{"formula": "LaAlSnS4", "sg": "P21", "xc": "DFT-r2SCAN", "magnetization M [μB/atom]": 0.00}